## amorphous-state GaF₃, ligand transfer F* + Hacac → acac* + HF, which hands acac to a top Ga atom (originally bonded to 5 F), lateral cell area of 1.39 nm²
r2SCAN+rVV10 results
remark: one site of one small amorphous model
zero-point correction to the activation barrier from the adsorbed state: -0.07 eV
ZPE(TS) − ZPE(separated reactants): -0.04 eV
ΔZPE of adsorption before reaction: 0.03 eV

## monoclinic ZrO2 (P21/c), Ca on Zr's site next to Cl on O's site, charge 0, spin 1/2, on the O site with 3 Zr at a mean 2.09 Å, about C1 symmetry, nucleus: Zr with 6 O at 2.06 to 2.19 Å and 1 Cl at 2.48 Å, 4.42 Å from the atom with the most spin
PBEsol on HSE06 geometries results
remark: this charge is never the stable one; the isotropic part lacks core polarization
Zr-91 spin-dipolar hyperfine constant A_dip (A∥ = A_iso + 2A_dip): -1.01 MHz

## wurtzite GaN, lithium–lithium defect pair (Li(Ga)–Liᵢ), charge state -1
r2SCAN meta-GGA results
net atomic charge from Bader analysis for one N atom 1.8 Å from the center of the defect: -1.70 e
avg. Bader charge (2 N sites, 1.9 Å from defect center): -1.68 e
net atomic charge from Bader analysis for one N atom 2.8 Å from the center of the defect: -1.68 e
avg. Bader charge (2 Ga sites, 2.8 Å from defect center): 1.56 e
avg. Bader charge (2 Ga sites, 2.9 Å from defect center): 1.59 e
avg. Bader charge (3 N sites, 3.2 Å from defect center): -1.64 e

## reaction Ru(Me-amd)(CO)2* → Ru(Me-amd)(CO)* + CO* on Al/Ru-terminated RuAl(110), Me-amd: N,N'-dimethylacetamidinate
r2SCAN+rVV10//rev-vdW-DF2 results
remark: the same calculation in rev-vdW-DF2 missed its lab check; an earlier saddle may be higher; the slab's lower magnetic state isn't used
activation energy from the adsorbed reactant: 0.21 eV

## α-cristobalite SiO2(101) with 4.9 single silanols per nm², Ga atom (in CH5GaN; bonded to N and C, and to 2 O of the surface) of the adsorbed product of the step O-GaMe2* + NH3 → O-GaMe(NH2)* + CH4 (earlier: GaMe3 binds at O-H and loses Me as CH4), coverage 0.61 per nm²
PBEsol ΔSCF on r2SCAN+rVV10 geometries results
remark: not checked against measurements; the product may have lower forms
Ga 2p3/2 binding energy shift relative to Ga bonded to 3 C in gas-phase trimethylgallium: 0.44 eV

## vacancy-compensated Be-doped Pca2₁ HfO₂, Be on 3.12% of cation sites and vacancies on 1.56% of O sites, (111)-oriented film at +2% epitaxial strain, biaxial, one Hf₃₁BeO₆₃ special quasirandom structure, uniform switching through the t-phase
r2SCAN+rVV10 results
remark: not checked against measurements; the tetragonal structure is distorted
transition-state energy for polarization switching, relative to the initial polar state: 53.3 meV per formula unit
energy offset of the reversed-polarization state from the starting state, without dopant migration: 14.5 meV per formula unit
spontaneous polarisation along c, taken as half the switched charge: 43.9 μC cm⁻²
out-of-plane spontaneous polarization: 25.1 μC cm⁻²

## Ge (Fd3̄m), Ge-site S at the (111) ESF, charge state 0
PBEsol on rescaled r2SCAN geometries (VASP) results
remark: not checked against measurements; the reference site may not be converged; a lower structure may be missing
E_seg at the site nearest the fault plane, negative for binding: -0.130 eV
segregation energy E_seg on the site near the fault with the lowest r2SCAN energy, which this method does not place lowest, negative when bound: -0.117 eV

## OH-terminated amorphous InGaZnO₄ (6.9 OH nm⁻²), reaction O-H* + GaCl3 → O-GaCl2* + HCl (first ligand exchange), periodic cell with a 1.16 nm² cross section
r2SCAN+rVV10 results
remark: one patch of a glass that a learned potential made
E_HOMO − E_vac of the slab before the reaction step: -5.86 eV
position of the initial slab's lowest empty electronic state relative to E_vac: -3.99 eV
energy of the slab's highest occupied state with respect to vacuum after reaction and desorption of any gaseous byproduct: -6.77 eV
E_LUMO of the reacted slab vs. vacuum (any gas-phase product removed): -4.94 eV